Computed values

compound & symmetry & case & theory & remark & result \\
\hline
K$_{3}$MoF$_{6}$ & #225 & at 5 GPa & PBEsol & - & average volume per atom 16 Å³/atom \\
Ru2SnSeS2 & Pc & +2% biaxial strain in the (010) plane & PBE & - & average volume per atom 19 Å³/atom \\
Ag$_{3}$GaO$_{3}$ & #155 & - & SevenNet-0 (machine-learned potential) & - & frequency of the lowest Γ-point optical mode (negative values denote imaginary frequencies) -111.9 1/cm \\
ordered Ta$_{0.2}$Nb$_{0.8}$C & #166 & - & r2SCAN & doubtful: it includes the strain energy of another functional's geometry & formation energy per atom -0.7 eV atom⁻¹ \\
ordered In$_{0.5}$Al$_{0.5}$P$_{0.75}$As$_{0.25}$ & #160 & -2.4% biaxial strain in the (0001) plane & PBE & - & out-of-plane strain ε$_{⊥}$ for the (0001) orientation 1.319 % \\
antifluorite Rb2S & Fm-3m & -3% biaxial strain in the (001) plane & PBE & - & E(ε) − E(0) 9.661 meV/atom; mean in-plane stress σ$_{∥}$ (positive = tensile) -1.062 GPa \\
AlSbFe$_{2}$O$_{6}$ & #146 & - & PBE & doubtful: the gap is so narrow that the bands may be inverted & electron band mass 6.05 mₑ \\
ordered In$_{0.25}$Ga$_{0.75}$Se$_{0.75}$S$_{0.25}$ & #156 & -1% biaxial strain in the (0001) plane & PET-OMat-S+D3(BJ) (machine-learned potential) & - & E(ε) − E(0) 1.653 meV/atom; mean in-plane stress σ$_{∥}$ (positive = tensile) -1.096 GPa \\
Li$_{6}$SiMoO$_{8}$ & #6 & -1.5% biaxial strain in the (001) plane & PBE0@PBE & - & computed minimum direct band gap 5.396 eV \\
ordered Hf$_{0.5}$Zr$_{0.5}$O$_{2}$ & #115 & +1.6% biaxial strain in the (001) plane & LDA & - & average volume per atom 11 Å³/atom \\
TiCo$_{6}$Ge$_{6}$ & #191 & - & SevenNet-l3i5 (machine-learned potential) & - & formation energy per atom -0.3 eV atom⁻¹ \\
La$_{3}$FeAl$_{2}$O$_{9}$ & #123 & +3% uniaxial strain along [001] & PBE & - & total magnetic moment per atom 0.2 Bohr magnetons per atom \\
ordered GeSe$_{0.5}$Te$_{0.5}$ & - & two-dimensional structure, +2% uniaxial strain in its plane, at right angles to a shortest lattice vector & PBE0@PBE & - & computed band gap 1.6 eV \\
PtMn$_{3}$ & #221 & - & PBEsol & not the ground state & crystal density 12.92 g/cm3; avg. NN distance r$_{NN}$ 2.539 angstrom; lattice parameter a 3.590 angstrom; mean distance between the manganese site and the 12 closest atoms 2.539 angstrom \\
TiVO$_{4}$ & #31 & - & HSE03 & - & total magnetic moment per atom 0.2 Bohr magnetons per atom \\
CaMg$_{2}$PBi & #156 & +3.6% biaxial strain in the (11-20) plane, other dimensions held & MACE-MPA-0+D3(BJ) (machine-learned potential) & without LO-TO splitting & highest phonon wavenumber at q = 0 (without LO–TO splitting) 273 1/cm \\